Computed values

crystal & symmetry & system & functional & remark & result & observed \\
\hline
Sr$_2$MgCdAl$_8$ & Immm & - & DFT-PBEsol & - & bulk modulus B 47 GPa & - \\
TiNiCuAl & F-43m & - & BLYP & - & calculated bandgap energy 0.00 eV & - \\
IrSnTe & P2$_1$/c & (001) in-plane biaxial strain of -3% & DFT (LDA) & doubtful: the gap is so narrow that the bands may be crossed or inverted & calculated minimum vertical band gap 0.621 eV & - \\
CoC$_2$N$_2$S$_2$ & C2/m & - & SCAN+rVV10 & - & net magnetic moment μ 0.43 μB/atom & - \\
Ga$_5$PAs$_4$ & Imm2 & - & DFT-r2SCAN & - & electron band mass 0.07 m_0 & - \\
NaGeP & P6$_3$mc & - & PET-OMAD-S (machine-learned potential) & - & bulk modulus B 42 GPa & - \\
WMo$_2$Si$_6$ & C222 & - & DFT-PBEsol & without LO-TO splitting & maximum zone-center phonon frequency (no LO-TO splitting) 421 1/cm & - \\
NaCuC2 & P4/mmm & +1% uniaxial strain along [100], other dimensions held & DFT-r2SCAN & - & calculated minimum vertical band gap 1.138 eV & - \\
Al$_4$Sn$_2$TeS & I$\bar{4}$ & - & PET-MAD-S 1.6 (machine-learned potential) & - & ΔH$_f$ -0.22 eV per atom & - \\
Ga$_3$AlAs$_2$Sb$_2$ & Pmm2 & (100) in-plane biaxial strain of -0.8% & TM & - & average volume per atom 25.2 Å³ per atom & - \\
MgZnO$_2$ & Cmmm & - & WC & - & calculated bandgap energy 2.00 eV & Mg0.5Zn0.5O (alloy): band gap = 4.5 eV (film) \\
IrIn$_2$ & C2/m & (001) in-plane biaxial strain of +4.5% & DFT-r2SCAN & without LO-TO splitting & maximum zone-center phonon frequency (no LO-TO splitting) 168 1/cm & - \\
BaPt$_3$Cu$_2$ & P6/mmm & - & MACE-MPA-0 (machine-learned potential) & - & lowest ω$_{opt}$(Γ) (< 0 if imaginary) 74.57 1/cm & - \\
In$_2$AlAs$_2$Bi & Imm2 & - & DFT-PBEsol & - & calculated bandgap energy 0.00 eV & - \\
Al$_6$PAs$_5$ & P$\bar{4}$m2 & 2 GPa & DFT-r2SCAN & without LO-TO splitting & maximum zone-center phonon frequency (no LO-TO splitting) 452 1/cm & - \\
Sc$_2$CF$_2$ & R$\bar{3}$m & (0001) in-plane biaxial strain of +1.5% & r2SCAN+D3(BJ) & - & calculated bandgap energy 1.33 eV & - \\
Zr$_2$CrIr & Cmmm & - & DFT-PBEsol & doubtful: it relaxed to a cell whose proportions differ from the given one's by over 8% & net magnetic moment μ 0.21 μB/atom & - \\
MoTiSiGe$_3$ & C2 & (010) in-plane biaxial strain of -1.5% & DFT-r2SCAN & - & lowest ω$_{opt}$(Γ) (< 0 if imaginary) 124.7 1/cm & - \\
Cu$_5$InSb & P4/mmm & - & DFT-PBEsol & without LO-TO splitting & maximum zone-center phonon frequency (no LO-TO splitting) 211 1/cm & - \\
LiGaSeS & I212121 & -0.75% biaxial strain in the (001) plane & CHGNet 0.3.0 (machine-learned potential) & - & strain energy E$_s$ 0.171 meV/atom; average in-plane normal stress (+ tensile, − compressive) -0.166 GPa & - \\
Rb$_2$NaRhI$_4$Br$_2$ & C2/m & - & TASK & doubtful & directionally averaged hole effective mass (harmonic mean) 3.277 m_0 & - \\
LaCoSi & I4$_1$md & - & DFT-PBEsol & - & lowest ω$_{opt}$(Γ) (< 0 if imaginary) 42.60 1/cm & - \\
rock-salt InN & Fm-3m & -1% uniaxial strain along [111] & GFN1-xTB (tight binding) & - & strain energy E$_s$ 0.547 meV/atom; uniaxial normal stress (compression negative) -1.331 GPa & - \\
AuCu2In & P4/mmm & on the lattice of AuAg2In & DFT-PBEsol & - & electronic density of states near the Fermi level (within about 0.2 eV) 0.316 states/eV per atom; Fermi-surface average of v$_F$ 10.77 10⁵ m/s & - \\